We ran B3LYP-D4/C-PCM with 12 explicit outer waters on aqueous [Cu(SO4)(OH)]²⁻ (linear, singlet, ligand bound by 1 sulfuryl O; ligand, in any protonation state: sulfate) and found that its mean bond length from Cu to the ligand's sulfuryl O is 1.893 Å, its average Cu–O distance to the hydroxo ligands is 1.859 Å, its count of donated hydrogen bonds to outer-sphere water is 0.00 and its number of hydrogen bonds accepted from outer-sphere water molecules is 8.